According to optB88-vdW//rev-vdW-DF2, Si₂H₆/RhSi(011) (MnP-type, b < a < c setting, Si-terminated) with 12.6 Si/nm² preadsorbed (supercell area of 1.58 nm²) (remark: the same calculation in rev-vdW-DF2 missed its lab check on clean surfaces; an adsorbed state may be short-lived; the search may have missed a lower arrangement of the layer; the clean surface was searched harder than the layer; it binds differently on the clean surface) has an E_ads − E_ads(clean surface), positive if weaker of 0.22 eV.

According to DFT (r2SCAN), a Ti-site vacancy in tetragonal SrTiO₃ (space group I4/mcm) (M_tot = 1 μ_B at q = -1, M_tot = 0 μ_B at q = -2, metastable state at q = -2) (remark: one charge is never the lowest (negative U); depends on the cell's size; may include a distortion of the host itself; such values missed their lab check) has an effective vibrational energy ħΩ of the charge -1 state along the -1/-2 configuration coordinate of 27 meV, an E_rel (q = -2, from the q = -1 geometry) of 1.35 eV, a mean number of phonons emitted (Huang–Rhys factor) on relaxing in charge state -2 from the charge -1 geometry of 37 and an effective vibrational energy ħΩ of the charge -2 state along the -1/-2 configuration coordinate of 31 meV.

At the hybrid DFT (HSE06) level, a P–N defect pair (P_N–Nᵢ) in α-GaN (charge 0, spin 1/2, about Cs symmetry, nucleus: Ga with 3 N at 1.92 to 1.93 Å and 1 P at 2.17 Å, 2.17 Å from the atom with the most spin) (remark: the isotropic part lacks core polarization) shows a smallest-magnitude principal value of the ⁶⁹Ga hyperfine tensor of -56.4 MHz, a middle principal value of A(⁶⁹Ga) by magnitude of -57.4 MHz and a ⁶⁹Ga principal hyperfine coupling constant (largest in magnitude) of -68.8 MHz.

According to PBEsol ΔSCF on r²SCAN+rVV10 geometries, an In atom (in C2H6In; bonded to 2 C, and to Br of the surface) of reacted InMe3 (split into C2H6BrIn (with Br from the slab, with no bond to the surface) and CH3 (on Si)) on Si(100)-(2×1), with one Br on each dimer atom (coverage 0.85 per nm²) (remark: its lab check passed, but had no case like this; its calibration, in a metal, may not carry over; other products may be lower) has a binding energy Eb of the indium 3d5/2 level with respect to the vacuum level of the surface without adsorbates (calibrated to one measured line) of 449.79 eV.

At the hybrid DFT (HSE06) level, a W–vacancy defect pair (W_Hf–V_O) in monoclinic HfO₂ (space group P2₁/c) (charge -1, spin 3/2, on the O site with 3 Hf at a mean 2.08 Å, about C1 symmetry, nucleus: Hf with 6 O at 2.04 to 2.25 Å, 2.95 Å from the atom with the most spin) (remark: hardly checked against measurements for such a metal; the isotropic part lacks core polarization) shows an isotropic hyperfine coupling constant of ¹⁷⁷Hf of -15.9 MHz and an axial part (A∥ − A_iso)/2 of the ¹⁷⁷Hf hyperfine tensor of 0.52 MHz.

According to rev-vdW-DF2, dissociation of adsorbed AlH₂F into AlHF* and H* on Al-terminated NiAl(100) has a transition-state Al–H bond length for the bond being broken of 3.10 Å, a magnitude of the TS imaginary frequency with the slab atoms held fixed of 405 cm^-1, a Q_ads^TS (Bader, net) of -1.39 e and a ΔZPE‡ (forward) of -0.07 eV.

According to DFT (r2SCAN), Cl on As's site in zinc-blende GaAs (space group F-43m) (net spin 1 μB at charge +1 and 0 μB at charge 0) (remark: one charge is never the lowest (negative U); one vibration describes it poorly; such barriers missed their lab check, and real ones can be far lower) has a ΔEb for electron capture, q = +1 (classical, from potential energy curves along the configuration coordinate) of 0.31 eV.

According to transition-state theory with Eckart tunneling on PBE0-D3(BJ)//ωB97X-D3(BJ), the gas-phase abstraction Pt(MeCp)(CH3)3 + Br → Pt(cyclo[C(CH2)CHCHCHCH])(CH3)3 + HBr (remark: not checked against measurements) has a log10(k∞/cm³ molecule⁻¹ s⁻¹) at 100 °C of -11.1, a log10(k∞/cm³ molecule⁻¹ s⁻¹) at 200 °C of -11.3, a log10(k∞/cm³ molecule⁻¹ s⁻¹) at 300 °C of -11.5 and a log10(k∞/cm³ molecule⁻¹ s⁻¹) at 400 °C of -11.6.

At the PBEsol on HSE06 geometries level, Cl on O's site next to Ga on Zr's site in monoclinic ZrO2 (space group P21/c) (charge +1, spin 1/2, on the O site with 3 Zr at a mean 2.09 Å, about C1 symmetry, nucleus: Ga with 4 O at 1.89 to 2.07 Å and 1 Cl at 2.34 Å, part of the defect, 2.57 Å from the atom with the most spin) (remark: this charge is never the stable one) shows a CQ(⁶⁹Ga) of -14.9 MHz and a ∫(ρ↑ − ρ↓) dV over the atom's Voronoi cell of 0.001 electrons.

At the HSE06 on r²SCAN+rVV10 geometries level, a bilayer of GaSe-type Ga2SSe (S-Ga-Ga-Se from the bottom) on GaSe in AbbA CbbC stacking (sites lettered from the bottom, anions in capitals, strained to a common lattice) (remark: not checked against measurements) shows a valence band edge vs. the vacuum level above the top surface (at 0.14 of the way along Γ→K) of -5.931 eV, a contribution of layer 1 from the bottom to the valence band maximum of 63 %, a contribution of layer 2 from the bottom to the valence band maximum of 37 %, a CBM energy at the Γ point referenced to the top-surface vacuum level of -3.466 eV, a CBM weight on layer 1 from the bottom of 10 % and a CBM weight on layer 2 from the bottom of 90 %.

According to DFT (r2SCAN), palladium at the coincidence boundary joining the (110) planes of molybdenum and body-centred cubic tantalum (solute coverage 1 atom per 0.63 nm², 9:8 coincidence cell, 19.5° rotation, Ta strained 1.1% and 1.1%) (remark: this method missed its lab check; an idealized interface, with no sites tried inside the Ta; an atom of the conductor has entered the other material) has a Rice-Wang change in work of separation per solute atom, solute on the Mo fracture surface (negative if embrittling) of -1.28 eV and a ΔW_sep (solute on the Mo fracture surface) of -0.32 J/m^2.

According to hybrid DFT (HSE06), Ag on the Ge site in rutile GeO₂ (charge -1, spin 1, about D2h symmetry, nucleus: Ge with 6 O at 1.82 to 1.93 Å, 2.91 Å from the atom with the most spin, mean of 2 alike) has a germanium-73 quadrupole coupling constant (QCC) of -29.9 MHz, an asymmetry parameter η of 0.17, a ∫(ρ↑ − ρ↓) dV over the atom's Voronoi cell of -0.002 electrons, a s-orbital spin population in the atom's PAW sphere of -0.003 electrons and a p-orbital spin population in the atom's PAW sphere of -0.001 electrons.